Simulation summary

Compound & Space group & Functional & E$_{f}$ [eV/atom] \\
\hline
MgCu$_{2}$Si$_{2}$ & I4/mmm, #139 & DFT-r2SCAN & -0.08 \\
Zr$_{5}$Pt$_{2}$Cu$_{3}$In$_{3}$Sn$_{2}$ & C2, #5 & r2SCAN+rVV10 & -0.65 \\
Li$_{8}$TlPb$_{2}$BiO$_{12}$ & P2, #3 & DFT-r2SCAN & -1.55 \\
Cu$_{3}$SeBr$_{2}$ & Imm2, #44 & DFT-r2SCAN & -0.30 \\
Ni$_{8}$Cu$_{3}$Ga$_{4}$Sn$_{2}$Ge$_{2}$ & R$\bar{3}$m, #166 & DFT-r2SCAN & -0.23 \\
Hg$_{5}$(SO$_{4}$)S$_{4}$ & I$\bar{4}$, #82 & r2SCAN+rVV10 & -0.65 \\
Ni$_{3}$Co$_{2}$O$_{6}$ & C2/m, #12 & r2SCAN+U & -1.16 \\
YThCu$_{6}$Be$_{4}$ & P6/mmm, #191 & DFT-r2SCAN & -0.15 \\
TlAg$_{16}$Al$_{15}$Te$_{8}$S$_{24}$ & P1, #1 & r2SCANh & -0.77 \\
Rb$_{3}$Sc$_{3}$PoSe$_{5}$ & Cm, #8 & DFT-r2SCAN & -1.73 \\
In$_{31}$Bi$_{29}$O & Cm, #8 & DFT-r2SCAN & -0.06 \\
ordered Cu$_{3}$Te$_{1.5}$S$_{0.5}$ & R3c, #161 & r2SCANh & -0.12 \\
orthorhombic aluminum molybdate & - & DFT-r2SCAN & -2.47 \\
Cs$_{2}$Au$_{3}$Si$_{4}$O$_{8}$ & P6/mmm, #191 & DFT-r2SCAN & -2.21 \\
Zr35Te & P-6m2 & DFT-r2SCAN & -0.02 \\
Sn4As3 & R-3m & r2SCAN+rVV10 & -0.09 \\
CoPd$_{2}$Pt$_{2}$ & R$\bar{3}$m, #166 & DFT-r2SCAN & -0.08 \\
B3 beryllium telluride & - & r2SCAN+rVV10 & -0.46 \\
SrPt$_{5}$P$_{3}$ & Cmcm, #63 & DFT-r2SCAN & -0.69 \\
Mg$_{35}$Mn$_{4}$GeO$_{40}$ & C2/m, #12 & r2SCAN+U & -2.86 \\
Ca$_{2}$C$_{3}$ & Pa$\bar{3}$, #205 & DFT-r2SCAN & -0.26 \\
K2SrO2 & Pbcn & r2SCAN+rVV10 & -1.84 \\
LiCa$_{9}$PbCuNi$_{4}$Si$_{8}$O$_{32}$ & P1, #1 & DFT-r2SCAN & -2.73 \\
CaRhTe$_{3}$ & P2$_{1}$/c, #14 & DFT-r2SCAN & -0.93 \\